An In atom (bonded to 5 O; 3.56 Å from the defect) at an O vacancy (charge +2; the missing O was bonded to 1 In, 1 Ga and 2 Zn; nearest metals In at 2.2 Å, Ga at 2.4 Å, Zn at 2.4 Å, Zn at 2.5 Å and In at 3.6 Å) in amorphous InGaZnO₄ generated with a cooling rate of 270 K/ps was studied in LAK on r2SCAN geometries (remark: such values missed their lab check, which had only other elements; a learned potential made the glass), where its C_Q(¹¹⁵In) equals 185 MHz.

An In atom (bonded to 6 O; 3.34 Å from the defect) at interstitial H (charge -1; as a hydroxyl; nearest metals Ga at 2.4 Å, In at 2.6 Å, In at 2.6 Å, Ga at 2.8 Å and In at 2.9 Å) in non-crystalline In-Ga oxide of metal composition In:Ga = 2:1 was studied in LAK on r2SCAN geometries (remark: such values missed their lab check, which had only other elements; a learned potential made the glass; metals trap two of the electrons, and in HSE06 such forms are almost never as stable as charge +1), where its C_Q(¹¹⁵In) equals 182 MHz.

Within LAK on r2SCAN geometries, an In atom (bonded to 6 O; 3.86 Å from the defect) at an O vacancy (charge 0; the missing O was bonded to 2 Ga and 1 Zn; nearest metals Ga at 1.6 Å, Ga at 1.6 Å, Zn at 2.4 Å, Zn at 3.2 Å and Zn at 3.6 Å) in a-In–Ga–Zn–O with cation ratio In:Ga:Zn = 1:1:2 (remark: such values missed their lab check, which had only other elements; a learned potential made the glass) is found to have a C_Q(¹¹⁵In) of -241 MHz.

Within LAK on r2SCAN geometries, an In atom (bonded to 5 O; to 6 O without the defect; 2.65 Å from the defect) at an O vacancy holding one H (charge +1; as H on metal; the missing O was bonded to 3 In and 1 Ga; nearest metals In at 2.1 Å, Ga at 2.2 Å, In at 2.3 Å, In at 2.7 Å and Zn at 3.0 Å) in amorphous In-Ga-Zn oxide (In:Ga:Zn = 4:1:1) (remark: such values missed their lab check, which had only other elements; a learned potential made the glass) is found to have a C_Q(¹¹⁵In) of -232 MHz.

Within HSE06 on r2SCAN geometries, an In atom (with a share of the trapped electrons; neighbours O at 2.11, 2.18 and 2.29 Å; nearest metal Zn at 2.67 Å; 4.36 Å from the defect) at interstitial H (charge -1; as a hydroxyl; nearest metals Ga at 2.3 Å, In at 2.7 Å, In at 2.7 Å, Zn at 3.1 Å and In at 3.2 Å) in a-In–Ga–Zn–O with cation ratio In:Ga:Zn = 3:1:2 (remark: such values missed their lab check, which had only other elements; a learned potential made the glass; metals trap two of the electrons, and in HSE06 such forms are almost never as stable as charge +1; includes a lasting rearrangement of the glass) is found to have a C_Q(¹¹⁵In) of -390 MHz and an asymmetry parameter of the nuclear quadrupole interaction of 0.73.

An In atom (bonded to 5 O at 2.04 to 2.24 Å) in amorphous In-Ga-Zn oxide (In:Ga:Zn = 2:2:1) (defect-free, quenched sample 3) was studied in r2SCAN with semicore states (remark: such values missed their lab check, which had only other elements; a learned potential made the glass), where its C_Q(¹¹⁵In) equals 204 MHz.

Within LAK on r2SCAN geometries, an In atom (bonded to 6 O; 2.51 Å from the defect) at interstitial H (charge +1; as a hydroxyl; nearest metals In at 2.3 Å, In at 2.5 Å, In at 2.6 Å, Ga at 2.6 Å and In at 3.2 Å) in amorphous In-Ga-Zn oxide (In:Ga:Zn = 5:1:3) (remark: such values missed their lab check, which had only other elements; a learned potential made the glass) is found to have a C_Q(¹¹⁵In) of 184 MHz.

An In atom (bonded to 6 O at 2.07 to 2.27 Å) in amorphous In2O3 (defect-free, quenched sample 3) was studied in r2SCAN with semicore states (remark: such values missed their lab check, which had only other elements; a learned potential made the glass), where its C_Q(¹¹⁵In) equals -150 MHz.

An In atom (bonded to 6 O at 2.10 to 2.46 Å) in amorphous In-Ga-Zn oxide (In:Ga:Zn = 2:1:2) (defect-free, quenched sample 2) was studied in LAK on r2SCAN geometries (remark: such values missed their lab check, which had only other elements; a learned potential made the glass), where its C_Q(¹¹⁵In) equals 273 MHz.

Within r2SCAN meta-GGA, an In atom (bonded to 4 O at 1.99 to 2.17 Å) in a-In–Ga–Zn–O with cation ratio In:Ga:Zn = 3:2:1 (defect-free, melt-quenched sample 2) (remark: such values missed their lab check, which had only other elements; a learned potential made the glass) is found to have a C_Q(¹¹⁵In) of -341 MHz and an asymmetry parameter of the nuclear quadrupole interaction of 0.81.

Within r2SCAN meta-GGA, an In atom (bonded to 5 O; 2.90 Å from the defect) at interstitial H (charge +1; as a hydroxyl; nearest metals Zn at 2.4 Å, Zn at 2.5 Å, Zn at 2.5 Å, Zn at 2.5 Å and In at 2.6 Å) in amorphous In-Zn oxide (In:Zn = 1:3) (remark: such values missed their lab check, which had only other elements; a learned potential made the glass; the sign means little, as η is near 1) is found to have a C_Q(¹¹⁵In) of -208 MHz and an asymmetry parameter of the nuclear quadrupole interaction of 0.99.

Within HSE06 on r2SCAN geometries, an In atom (bonded to 6 O; 3.31 Å from the defect) at interstitial H (charge +1; as a hydroxyl; nearest metals In at 2.5 Å, In at 2.6 Å, In at 2.9 Å, In at 3.2 Å and Zn at 3.2 Å) in non-crystalline In-Zn oxide of metal composition In:Zn = 1:1 (remark: such values missed their lab check, which had only other elements; a learned potential made the glass; includes a lasting rearrangement of the glass; the sign means little, as η is near 1) is found to have a C_Q(¹¹⁵In) of -93 MHz.

Within HSE06 on r2SCAN geometries, an In atom (neighbours O at 2.05, 2.05, 2.06 and 2.16 Å; nearest metal Zn at 3.24 Å; 3.5 Å from the defect) at an O vacancy (charge +2; the missing O was bonded to 2 In, 1 Ga and 1 Zn; nearest metals Zn at 2.0 Å, In at 2.2 Å, Ga at 2.3 Å, In at 2.6 Å and Zn at 3.1 Å) in a-In–Ga–Zn–O with cation ratio In:Ga:Zn = 4:2:3 (remark: such values missed their lab check, which had only other elements; a learned potential made the glass; the sign means little, as η is near 1) is found to have a C_Q(¹¹⁵In) of -211 MHz and an asymmetry parameter of the nuclear quadrupole interaction of 0.92.

An In atom (neighbours O at 2.08, 2.10, 2.19, 2.19 and 2.20 Å; nearest metal Ga at 3.08 Å; 1.92 Å from the defect) at an O vacancy (charge +2; the missing O was bonded to 3 In; nearest metals In at 1.9 Å, In at 2.2 Å, In at 2.6 Å, In at 3.5 Å and In at 3.7 Å) in a-In–Ga–Zn–O with cation ratio In:Ga:Zn = 10:1:1 was studied in LAK on r2SCAN geometries (remark: such values missed their lab check, which had only other elements; a learned potential made the glass; the structure isn't a minimum in HSE06; includes a lasting rearrangement of the glass), where its C_Q(¹¹⁵In) equals -280 MHz and its asymmetry parameter of the nuclear quadrupole interaction equals 0.62.

An In atom (bonded to 5 O; 3.30 Å from the defect) at interstitial H (charge -1; as H on metal; nearest metals Zn at 1.7 Å, In at 1.9 Å, Zn at 2.3 Å, In at 2.7 Å and In at 3.3 Å) in a-In–Ga–Zn–O with cation ratio In:Ga:Zn = 3:1:1 was studied in HSE06 on r2SCAN geometries (remark: such values missed their lab check, which had only other elements; a learned potential made the glass; usually not the lowest form at this charge; includes a lasting rearrangement of the glass), where its C_Q(¹¹⁵In) equals -242 MHz.

Within r2SCAN meta-GGA, an In atom (bonded to 5 O and 1 H; to 5 O without the defect; 1.80 Å from the defect) at interstitial H (charge -1; as H on metal; nearest metals Ga at 1.6 Å, In at 1.8 Å, Ga at 3.3 Å, In at 3.3 Å and In at 3.5 Å) in amorphous In-Ga oxide (In:Ga = 1:1) (remark: such values missed their lab check, which had only other elements; a learned potential made the glass; usually not the lowest form at this charge; includes a lasting rearrangement of the glass) is found to have a C_Q(¹¹⁵In) of 171 MHz and an asymmetry parameter of the nuclear quadrupole interaction of 0.65.

An In atom (with a share of the trapped electrons; neighbours O at 2.05, 2.10, 2.17 and 2.28 Å; nearest metal In at 2.76 Å; 2.39 Å from the defect) at an O vacancy holding one H (charge -1; as H on metal; the missing O was bonded to 1 In and 2 Zn; nearest metals Zn at 1.9 Å, Zn at 2.2 Å, In at 2.4 Å, In at 2.8 Å and Zn at 3.1 Å) in a-In–Ga–Zn–O with cation ratio In:Ga:Zn = 2:1:3 was studied in LAK on r2SCAN geometries (remark: such values missed their lab check, which had only other elements; a learned potential made the glass; it may ionize in a larger cell; metals trap two of the electrons, and in HSE06 such forms are almost never as stable as charge +1), where its C_Q(¹¹⁵In) equals 309 MHz and its asymmetry parameter of the nuclear quadrupole interaction equals 0.53.

Within r2SCAN meta-GGA, an In atom (bonded to 4 O and 1 H; to 5 O without the defect; 1.83 Å from the defect) at an O vacancy holding one H (charge -1; as H on metal; the missing O was bonded to 2 In, 1 Ga and 1 Zn; nearest metals Ga at 1.8 Å, In at 1.9 Å, Zn at 2.6 Å, In at 3.0 Å and Ga at 3.6 Å) in a-In–Ga–Zn–O with cation ratio In:Ga:Zn = 1:3:2 (remark: such values missed their lab check, which had only other elements; a learned potential made the glass; it may ionize in a larger cell; metals trap two of the electrons, and in HSE06 such forms are almost never as stable as charge +1) is found to have a C_Q(¹¹⁵In) of 181 MHz and an asymmetry parameter of the nuclear quadrupole interaction of 0.65.

An In atom (bonded to 5 O at 2.07 to 2.21 Å) in a-In–Ga–Zn–O with cation ratio In:Ga:Zn = 2:3:1 (defect-free, melt-quenched sample 1) was studied in r2SCAN with semicore states (remark: such values missed their lab check, which had only other elements; a learned potential made the glass), where its C_Q(¹¹⁵In) equals -160 MHz.

An In atom (bonded to 6 O; 3.89 Å from the defect) at an O vacancy holding two H (charge 0; as two H on metals; the missing O was bonded to 4 In and 1 Zn; nearest metals Zn at 1.7 Å, In at 2.4 Å, In at 2.6 Å, In at 2.7 Å and In at 2.7 Å) in amorphous In-Zn oxide (In:Zn = 5:1) was studied in LAK on r2SCAN geometries (remark: such values missed their lab check, which had only other elements; a learned potential made the glass), where its C_Q(¹¹⁵In) equals 202 MHz.

Within r2SCAN with semicore states, an In atom (bonded to 5 O at 2.09 to 2.23 Å) in non-crystalline In-Ga oxide of metal composition In:Ga = 3:1 (defect-free, melt-quenched sample 3) (remark: such values missed their lab check, which had only other elements; a learned potential made the glass) is found to have a C_Q(¹¹⁵In) of -124 MHz.

An In atom (with a share of the trapped electrons; neighbours O at 2.09, 2.18, 2.32, 2.57 and 2.61 Å; nearest metal Zn at 2.78 Å; 1.91 Å from the defect) at an O vacancy (charge 0; the missing O was bonded to 1 In and 2 Zn; nearest metals Zn at 1.6 Å, Zn at 1.7 Å, In at 1.9 Å, Zn at 3.0 Å and Zn at 3.0 Å) in a-In–Ga–Zn–O with cation ratio In:Ga:Zn = 1:3:6 was studied in r2SCAN meta-GGA (remark: such values missed their lab check, which had only other elements; a learned potential made the glass), where its C_Q(¹¹⁵In) equals -314 MHz and its asymmetry parameter of the nuclear quadrupole interaction equals 0.43.

An In atom (bonded to 6 O; 3.66 Å from the defect) at an O vacancy (charge 0; the missing O was bonded to 2 In and 2 Zn; nearest metals Zn at 1.7 Å, In at 1.8 Å, In at 2.1 Å, Zn at 2.9 Å and Zn at 3.5 Å) in non-crystalline In-Zn oxide of metal composition In:Zn = 1:2 was studied in HSE06 on r2SCAN geometries (remark: such values missed their lab check, which had only other elements; a learned potential made the glass; it may ionize in a larger cell), where its C_Q(¹¹⁵In) equals 287 MHz.

An In atom (bonded to 6 O; 3.75 Å from the defect) at an O vacancy holding one H (charge -1; as H on metal; the missing O was bonded to 3 In and 1 Zn; nearest metals Ga at 1.6 Å, In at 1.7 Å, In at 2.4 Å, Zn at 3.0 Å and In at 3.6 Å) in a-In–Ga–Zn–O with cation ratio In:Ga:Zn = 2:1:1 was studied in HSE06 on r2SCAN geometries (remark: such values missed their lab check, which had only other elements; a learned potential made the glass; metals trap two of the electrons, and in HSE06 such forms are almost never as stable as charge +1; the sign means little, as η is near 1), where its C_Q(¹¹⁵In) equals 148 MHz.